Computed values

## intermetallic PdMn [Pm-3m, #221], in the HgMn lattice
SCAN results
magnetic moment: 0.0 μB/atom

## La4FeCo3Si4 (lanthanum iron cobalt silicide) [I-42m, #121]
DFT-PBEsol results
magnetic moment: 0.0 μB/atom

## rutile vanadium dioxide [P42/mnm, #136]
PW91 results
magnetic moment: 0.3 μB/atom

## Fe2IP [R-3m, #166]
AM05 results
magnetic moment: 0.5 μB/atom

## intermetallic Fe3Co2Mn [P-3m1, #164]
revPBE results
magnetic moment: 2.1 μB/atom

## VSnS4 (vanadium tin sulfide), freestanding sheet, +0.75% in-plane biaxial strain
DFT (LDA) results
magnetic moment: 0.0 μB/atom

## ScBi2FeO6 (scandium bismuth iron oxide) [R3, #146], (0001) biaxial strain, ε_∥ = +2.25%, ε_⊥ = 0
DFT-PBEsol results
remark: not the ground state
magnetic moment: 0.5 μB/atom

## AsO8PV2 [I-4, #82], in the Al2AsPO8 lattice
LDA+U results
magnetic moment: 0.3 μB/atom